Computed values

harmonic transition-state theory on rev-vdW-DF2 gives the reaction cyclo[CCH2CH2CHCCH2CH2CH]* + O* → cyclo[CCH2CH2CHCCHCH2CH]* + OH* on Ir(111) (remark: this method missed its lab check on barriers) a log10 of the forward rate constant in s⁻¹ at 200 °C, per site at unit coverages of 1.8, a log10 of the forward rate constant in s⁻¹ at 300 °C, per site at unit coverages of 3.8, a log10 of the forward rate constant in s⁻¹ at 400 °C, per site at unit coverages of 5.2 and a log10(k_rev/s⁻¹) at 300 °C, per site at unit coverages of 2.5.
harmonic transition-state theory on rev-vdW-DF2 predicts that the reaction O2* → 2 O* on Si-terminated IrSi(011) (axes b < a < c) (remark: this method missed its lab check on barriers; it probably has a faster way to split) has a decadic logarithm of the forward rate coefficient in s⁻¹ at 200 °C of 13.0, a decadic logarithm of the forward rate coefficient in s⁻¹ at 300 °C of 13.0, a decadic logarithm of the forward rate coefficient in s⁻¹ at 400 °C of 13.1, a log10(k_rev/s⁻¹) at 300 °C, per site at unit coverages of -6.7 and a common logarithm of the reaction probability per molecule striking the surface from the gas at 300 °C of 0.0.
harmonic transition-state theory on rev-vdW-DF2 gives the reaction CF3C(O)CO* → CC(CF3)O* + O* on Rh(211) (remark: this method missed its lab check on barriers) a decadic logarithm of the forward rate coefficient in s⁻¹ at 200 °C of 5.6, a decadic logarithm of the forward rate coefficient in s⁻¹ at 300 °C of 6.8, a decadic logarithm of the forward rate coefficient in s⁻¹ at 400 °C of 7.7 and a log10(k_rev/s⁻¹) at 300 °C, per site at unit coverages of 2.2.
harmonic transition-state theory on rev-vdW-DF2 predicts that the Co(0001) surface reaction iPr-MeAMD(ad) + CH₃CH₂OH(ad) → H(iPr-MeAMD)(ad) + CH₃CH₂O(ad) (HiPr-amd: N,N'-diisopropylacetamidine, iPr-amd: N,N'-diisopropylacetamidinate) (remark: this method missed its lab check on barriers) has a log10 of the forward rate constant in s⁻¹ at 200 °C, per site at unit coverages of 10.4, a log10 of the forward rate constant in s⁻¹ at 300 °C, per site at unit coverages of 10.6, a log10 of the forward rate constant in s⁻¹ at 400 °C, per site at unit coverages of 10.7 and a log10(k_rev/s⁻¹) at 300 °C, per site at unit coverages of 8.2.
harmonic transition-state theory on RPBE//rev-vdW-DF2 predicts that the reaction CH3C(C)C(C)CHCHCC* → CH2C(C)C(C)CHCHCC* + H* on Ru(0001) has a decadic logarithm of the forward rate coefficient in s⁻¹ at 200 °C of 3.6, a decadic logarithm of the forward rate coefficient in s⁻¹ at 300 °C of 5.2, a decadic logarithm of the forward rate coefficient in s⁻¹ at 400 °C of 6.3 and a log10(k_rev/s⁻¹) at 300 °C, per site at unit coverages of 6.1.
harmonic transition-state theory on rev-vdW-DF2 predicts that the reaction Co(CH2CHCH2)* → Co* + CH2CHCH2* on Si-terminated CoSi2(111) precovered with 16.1 Si per nm² (in-plane cell area 1.12 nm²) (remark: this method missed its lab check on clean surfaces' barriers) has a decadic logarithm of the forward rate coefficient in s⁻¹ at 200 °C of 3.4, a decadic logarithm of the forward rate coefficient in s⁻¹ at 300 °C of 5.0, a decadic logarithm of the forward rate coefficient in s⁻¹ at 400 °C of 6.1 and a log10(k_rev/s⁻¹) at 300 °C, per site at unit coverages of 8.8.
harmonic transition-state theory on rev-vdW-DF2 predicts that the reaction HCO* → CO* + H* on Ru/Si-terminated CsCl-type RuSi(110) (remark: this method missed its lab check on barriers; the saddle is mainly another motion than the bond's breaking) has a decadic logarithm of the forward rate coefficient in s⁻¹ at 200 °C of 10.0, a decadic logarithm of the forward rate coefficient in s⁻¹ at 300 °C of 10.7, a decadic logarithm of the forward rate coefficient in s⁻¹ at 400 °C of 11.2 and a log10(k_rev/s⁻¹) at 300 °C, per site at unit coverages of 0.5.
harmonic transition-state theory on optB88-vdW//rev-vdW-DF2 gives the reaction TiCl4* → TiCl3* + Cl* on Si-terminated C54-TiSi2(111) precovered with 5.9 Cl per nm² (1.36 nm² cell) (remark: the same calculation in rev-vdW-DF2 missed its lab check on clean surfaces' barriers; the surface itself rearranges; the layer rearranges into a higher form than its reference, and a lower one may exist; may be too fast, as any rise to the separated fragments isn't counted) a decadic logarithm of the forward rate coefficient in s⁻¹ at 200 °C of 6.6, a decadic logarithm of the forward rate coefficient in s⁻¹ at 300 °C of 7.7 and a decadic logarithm of the forward rate coefficient in s⁻¹ at 400 °C of 8.5.
harmonic transition-state theory on optB88-vdW//rev-vdW-DF2 predicts that CH₃CH(CH₃)O* → CH₃C(CH₃)O* + H* on Mo(110) (remark: the same calculation in rev-vdW-DF2 missed its lab check on barriers) has a decadic logarithm of the forward rate coefficient in s⁻¹ at 200 °C of 4.9, a decadic logarithm of the forward rate coefficient in s⁻¹ at 300 °C of 6.3, a decadic logarithm of the forward rate coefficient in s⁻¹ at 400 °C of 7.3 and a log10(k_rev/s⁻¹) at 300 °C, per site at unit coverages of 5.8.
harmonic transition-state theory on r2SCAN+rVV10//rev-vdW-DF2 gives the bond scission of adsorbed CHOH that gives CH* and OH* on the Al-terminated (110) surface of Al₃Ti (remark: the same calculation in rev-vdW-DF2 missed its lab check on barriers) a decadic logarithm of the forward rate coefficient in s⁻¹ at 200 °C of 12.7, a decadic logarithm of the forward rate coefficient in s⁻¹ at 300 °C of 12.8, a decadic logarithm of the forward rate coefficient in s⁻¹ at 400 °C of 12.8 and a log10(k_rev/s⁻¹) at 300 °C, per site at unit coverages of -5.2.
harmonic transition-state theory on RPBE//rev-vdW-DF2 gives the ligand-loss step on N/Ti-terminated TiN(100) (Ti(HN(CH₃)₂)(NH₂)* → Ti(NH₂)* + HN(CH₃)₂*) a decadic logarithm of the forward rate coefficient in s⁻¹ at 200 °C of 2.3, a decadic logarithm of the forward rate coefficient in s⁻¹ at 300 °C of 4.1, a decadic logarithm of the forward rate coefficient in s⁻¹ at 400 °C of 5.3 and a log10(k_rev/s⁻¹) at 300 °C, per site at unit coverages of 9.3.
harmonic transition-state theory on optB88-vdW//rev-vdW-DF2 predicts that the dissociation of Al(CH₃CH(CH₂)CH₃)Cl* into AlCl* and CH₃CH(CH₂)CH₃* on Al/Rh-terminated RhAl(110) (remark: the same calculation in rev-vdW-DF2 missed its lab check on barriers) has a decadic logarithm of the forward rate coefficient in s⁻¹ at 200 °C of 7.2, a decadic logarithm of the forward rate coefficient in s⁻¹ at 300 °C of 8.1, a decadic logarithm of the forward rate coefficient in s⁻¹ at 400 °C of 8.7 and a log10(k_rev/s⁻¹) at 300 °C, per site at unit coverages of 9.1.